First-principles data

Crystal	Symmetry	Method	Result
MgMnGe2O6	P21/c	r2SCAN+U	electron density-of-states effective mass 0.38 m_0; effective density of states for electrons at T = 300 K 6e+18 cm⁻³; gap to the next-higher conduction band in the same spin channel 1.43 eV; hole eff. mass 5.1 m_0; hole density-of-states effective mass 7.1 m_0; effective DOS N_v (T = 300 K) 4.7e+20 cm⁻³
KPaV2O8	P-3m1	r2SCAN	electron density-of-states effective mass 4.1 m_0; effective density of states for electrons at T = 300 K 2.1e+20 cm⁻³; energy separation to the next conduction band 0.00 eV; hole eff. mass 2.5 m_0; hole density-of-states effective mass 8.0 m_0; effective DOS N_v (T = 300 K) 5.7e+20 cm⁻³